DFT results

Ba₂LaIr (space group R3m); r²SCAN; net magnetization: 0.04 μ_B/atom
ScZnIn (space group P63/mmc); r²SCAN; net magnetization: 0.00 μ_B/atom